Computed values

tetragonal ZrMgLu2N4 in I4/mmm, no. 139 by DFT-r2SCAN → formation enthalpy -1.82 eV atom⁻¹
monoclinic RhCo2Sb3 in P2/m, no. 10 by r2SCAN+rVV10 → formation enthalpy -0.24 eV atom⁻¹
orthorhombic Ta2HgSrO7 in Imma, no. 74 by DFT-HSE06 → formation enthalpy -2.62 eV atom⁻¹
tetragonal Cr2PbBaO5 in P4/mmm, no. 123 by r2SCAN+U → formation enthalpy -2.09 eV atom⁻¹
orthorhombic MoMnBO4 in Pnma, no. 62 by r2SCAN+U → formation enthalpy -2.25 eV atom⁻¹
monoclinic Al3MgGeN5 in P21, no. 4 by DFT-r2SCAN → formation enthalpy -1.26 eV atom⁻¹
monoclinic Bi3Cu12Pd2 in C2, no. 5, no spin by r2SCAN+rVV10 → formation enthalpy 0.02 eV atom⁻¹
monoclinic Rh4Sb3As in Pm, no. 6 by DFT-r2SCAN → formation enthalpy -0.50 eV atom⁻¹
orthorhombic NbTi3C4 in Cmmm, no. 65 by DFT-r2SCAN → formation enthalpy -0.92 eV atom⁻¹
orthorhombic PtOF2 in Pnnm, no. 58 by r2SCAN+rVV10 → formation enthalpy -1.16 eV atom⁻¹
tetragonal GaAg3SrSe4 in P42/mmc, no. 131 by DFT-r2SCAN → formation enthalpy -0.57 eV atom⁻¹
orthorhombic Cr4Si3 in Pbcm, no. 57 by DFT-r2SCAN → formation enthalpy -0.16 eV atom⁻¹